DFT results

| Formula | Space group | Case | Functional | Remark | Result |
|---|---|---|---|---|---|
| Nb₂TiN₃ | P-6m2, No. 187 | H(N) (site 2 of 3), 16.7% H-doped | mBEEF | - | average DOS within approximately ±0.4 eV of the Fermi level 0.374 states/eV per atom |
| Au₂₃CuSi₄ | I4/mmm, No. 139 | - | r2SCAN | - | average DOS within approximately ±0.4 eV of the Fermi level 0.300 states/eV per atom |
| ordered CoSi₀.₂₅Ge₀.₇₅ | Cm, No. 8 | - | LDA | - | average DOS within approximately ±0.4 eV of the Fermi level 0.685 states/eV per atom |
| Al₃Ga₂Hf | P-4m2, No. 115 | - | optPBE-vdW | - | average DOS within approximately ±0.4 eV of the Fermi level 0.382 states/eV per atom |
| Ni₃Hf₄P₈ | P-4m2, No. 115 | Zr(Hf) (10-fold site), 25% Zr-doped | r2SCAN | - | average DOS within approximately ±0.4 eV of the Fermi level 0.390 states/eV per atom |
| In₂Pt₈P | Cmmm, No. 65 | - | r²SCAN+D3(BJ)-ATM | - | average DOS within approximately ±0.4 eV of the Fermi level 0.437 states/eV per atom |
| RuCu₇V | Imm2, No. 44 | - | r2SCAN | - | average DOS within approximately ±0.4 eV of the Fermi level 0.492 states/eV per atom; ΔE_mix vs. I4/mmm VRu₈ and I4/mmm VCu₈ 13.12 meV per atom |
| Ni₃PtCo₂Fe₂ | Pmm2, No. 25 | V(Pt) (q = 0), 32-site supercell | PBEsol | - | average DOS within approximately ±0.4 eV of the Fermi level 0.886 states/eV per atom; degree of spin polarisation around EF -46.45 %; total spin moment ms of the cell 44.17 Bohr magnetons; largest atomic spin magnetic moment 2.941 Bohr magnetons |
| HgPd₅Se | P4/mmm, No. 123 | Pdᵢ (q = 0), 28-site supercell | r2SCAN | - | average DOS within approximately ±0.4 eV of the Fermi level 0.467 states/eV per atom |
| AlAgMo₃Nb₃ | R3, No. 146 | - | LDA | - | average DOS within approximately ±0.4 eV of the Fermi level 1.076 states/eV per atom |
| L12 titanium trialuminide | - | - | optB88-vdW | - | average DOS within approximately ±0.4 eV of the Fermi level 0.536 states/eV per atom |
| AlTi₂N | P6₃/mmc, No. 194 | Pb(Ti), 6.25% Pb-doped | LDA | - | average DOS within approximately ±0.4 eV of the Fermi level 0.447 states/eV per atom |
| CrNiMo2B2 | Pnc2 | - | HSE06 | - | average DOS within approximately ±0.4 eV of the Fermi level 0.422 states/eV per atom |
| AgPt₂ | I4/mmm, No. 139 | Au(Pt), site fraction 1/18 | r²SCAN+SOC | - | average DOS within approximately ±0.4 eV of the Fermi level 0.804 states/eV per atom |
| Zr₂HfSrN₄ | R3m, No. 160 | Ti(Zr) (site 2 of 2), site fraction 1/8 | PBEsol | - | average DOS within approximately ±0.4 eV of the Fermi level 0.252 states/eV per atom |
| AlNi₂V | P4/mmm, No. 123 | neutral vanadium antisite on the Ni site, 32-site supercell | OFR2 | - | average DOS within approximately ±0.4 eV of the Fermi level 0.873 states/eV per atom |
| Ga₂Ti₆P | P-62m, No. 189 | Ge(Ga), site fraction 1/6 | PBEsol | - | average DOS within approximately ±0.4 eV of the Fermi level 0.883 states/eV per atom |
| Ba2Mg4Sn3Ge | C222 | Cd substituting for Mg (site 3 of 3), 1 in 12 | HSE06 | - | average DOS within approximately ±0.4 eV of the Fermi level 0.219 states/eV per atom |
| Ga₃Cu₄PtY₂ | P-4m2, No. 115 | La(Y), site fraction 1/8 | vdW-DF2 | - | average DOS within approximately ±0.4 eV of the Fermi level 0.537 states/eV per atom |
| TiHf₄C₂N₃ | Immm, No. 71 | S(C), site fraction 1/6 | r2SCAN | - | average DOS within approximately ±0.4 eV of the Fermi level 0.324 states/eV per atom |
| Ir₅TaHf₂ | Pbam, No. 55 | - | PBEsol | - | average DOS within approximately ±0.4 eV of the Fermi level 0.482 states/eV per atom; ΔE_mix vs. Pbam Hf₃Ir₅ and Pbam Ta₃Ir₅ -13.51 meV per atom |
| RhScLaSi₂ | I-4m2, No. 119 | - | optPBE-vdW | - | average DOS within approximately ±0.4 eV of the Fermi level 0.452 states/eV per atom |
| WC-type hafnium monosulfide | - | - | AM05 | - | average DOS within approximately ±0.4 eV of the Fermi level 0.116 states/eV per atom |
| Rh6In3B2Sn2 | P-62m | neutral In vacancy, 26-atom cell | HSE06 | - | average DOS within approximately ±0.4 eV of the Fermi level 0.297 states/eV per atom |
| ordered Ba₀.₅Sr₀.₁₂₅Ca₀.₃₇₅ | P4/mmm, No. 123 | Srᵢ (q = 0), 32-site supercell | PBEsol | - | average DOS within approximately ±0.4 eV of the Fermi level 1.482 states/eV per atom |
| Sc2Ti2BiSb | I4mm | - | LDA | - | average DOS within approximately ±0.4 eV of the Fermi level 1.163 states/eV per atom |
| Hf3Pd3Zn2 | P63/mcm | Ni substituting for Zn, 1 in 8 | HSE06 | doubtful: the average over energy may be far from the value at the Fermi level itself, and can even change the other way | average DOS within approximately ±0.4 eV of the Fermi level 0.536 states/eV per atom |
| La2PdZn | P21/m | Al substituting for Zn, 1 in 8 | optB88-vdW | - | average DOS within approximately ±0.4 eV of the Fermi level 0.972 states/eV per atom |
| VNbP | P31m, No. 157 | Nb(V) (q = 0), 27-site supercell | r²SCAN+SOC | - | average DOS within approximately ±0.4 eV of the Fermi level 0.583 states/eV per atom |
| MoZrTi₂Se₈ | - | V(Se) (q = 0) (next to 1 Mo and 2 Ti) in a sheet, 24-site supercell | HSE06 | - | average DOS within approximately ±0.4 eV of the Fermi level 0.092 states/eV per atom; degree of spin polarisation around EF 18.13 %; total spin moment ms of the cell 6 Bohr magnetons; largest atomic spin magnetic moment 2.108 Bohr magnetons |
| Al₂Co | P4/mmm, No. 123 | - | BEEF-vdW | - | average DOS within approximately ±0.4 eV of the Fermi level 0.450 states/eV per atom |
| IrTi₂Ge₂ | P4/mnc, No. 128 | - | HSE03 | - | average DOS within approximately ±0.4 eV of the Fermi level 0.530 states/eV per atom |